- substitutional hafnium (Hf_Ga) near the interface in an amorphous Al2O3-on-InGaZnO4 stack, both layers amorphous, 3.8 Å into the a-InGaZnO4 from interface 1: hybrid DFT (HSE06) (remark: one site in one model; shallow levels aren't counted; includes a wider rearrangement of the stack) thermodynamically stable charge state for all Fermi levels in the gap of amorphous InGaZnO4 1 e
- an O vacancy with added Cl near the interface of amorphous SiO2 on amorphous InGaZnO4 (model 2), 2.3 Å into the amorphous InGaZnO4 from interface 1: hybrid DFT (HSE06) (remark: one site in one model; shallow levels aren't counted) thermodynamically stable charge state for all Fermi levels in the gap of amorphous InGaZnO4 1 e
- oxygen vacancy near the a-HfO2/a-InGaZnO4 interface, at a depth of 2.4 Å in amorphous InGaZnO4 from interface 1, with 1 Ga, 2 In and 1 Zn nearest neighbors: hybrid DFT (HSE06) (remark: one site in one model; shallow levels aren't counted; includes a wider rearrangement of the stack; a lower structure may be missing) thermodynamically stable charge state for all Fermi levels in the gap of amorphous InGaZnO4 2 e